Computed values

compound, symmetry, case, method, remark, result
gas-phase dissociative ionization e⁻ + iPrOH → CH3CHOH + CH3⁺ + 2 e⁻, -, parent molecule: isopropanol, ωB97M-V//ωB97X-D3(BJ), -, 0 K thermochemical threshold energy 13.39 eV
an isolated pair of neutral He and Os atoms, -, "lowest electronic state found, classical scattering by the repulsive part of the potential, He striking Os at rest, by laboratory energy", scalar-relativistic r2SCAN, not checked against measurements, nuclear contribution to the stopping cross section at 102 eV 6.93 eV Å²; nuclear contribution to the stopping cross section at 306 eV 11.2 eV Å²; nuclear contribution to the stopping cross section at 1021 eV 16.3 eV Å²; nuclear contribution to the stopping cross section at 3063 eV 19.6 eV Å²
PO adsorbed on the Mo(110) surface, -, -, rev-vdW-DF2, -, sum of net atomic Bader charges over the adsorbate -1.08 e; ΔΦ upon adsorption (1 adsorbate per 1.12 nm²) 0.14 eV; highest harmonic vibrational frequency of the adsorbate 517 cm-1
amorphous indium gallium zinc oxide with an atomic ratio of In:Ga:Zn = 1:1:4, -, "O atom (bonded to 1 In, 1 Ga and 2 Zn; 3.50 Å from the defect) at interstitial H (charge -1; as a hydroxyl; nearest metals Zn at 2.4 Å, Zn at 2.6 Å, Zn at 2.6 Å, Ga at 2.7 Å and In at 2.7 Å)", r²SCAN, "not checked against measurements; a learned potential made the glass; the structure isn't a minimum in HSE06; it may ionize in a larger cell; metals trap two of the electrons, and in HSE06 such forms are almost never as stable as charge +1; without the cell's charged background, about 0.2 eV higher per unit of positive charge; with the core hole its sign may differ", "initial-state ΔBE(O 1s) vs. the O mean in the defect-free film 0.62 eV; O 1s BE shift (initial state only, same atom, defective minus pristine) 0.25 eV"
zincblende boron monophosphide, -, "tin-on-phosphorus substitution (Sn_P), charge -1, no free-carrier scattering, 1e20 defects/cm³", PBEsol (partly with r2SCAN force constants) + T-matrix and Boltzmann transport, the same calculation in r2SCAN missed its lab check on dopants that give free carriers, κ_lat(200 K) 225 W/m·K; κ_lat(400 K) 117 W/m·K; κ_lat(600 K) 84.3 W/m·K
isolated neutral Cl–Ir diatomic system, -, "lowest electronic state found, head-on collision, by centre-of-mass energy", scalar-relativistic LDA, "not checked against measurements; lacks spin-orbit coupling, which matters here", classical turning point at 1 eV 1.606 Å; classical turning point at 3 eV 1.557 Å; classical turning point at 10 eV 1.444 Å; classical turning point at 30 eV 1.276 Å; classical turning point at 100 eV 1.047 Å
gas-phase reaction PbH4 → PbH3 + H, -, -, r2SCAN-D4//PBE0-D3(BJ), -, reaction enthalpy for bond cleavage at 298 K 267.9 kJ/mol
ScRh₃, "Pm3̄m, no. 221", -, r2SCAN + spin-orbit coupling, not checked against measurements, "square of the Drude plasma energy, (ħω_p)² 32.9 eV²"